Calculated properties

Calculations on AlPtRuMn (F-43m) with r²SCAN yield an unsigned on-site spin magnetic moment (Mn, w/ SOC) of 3.79 μ_B.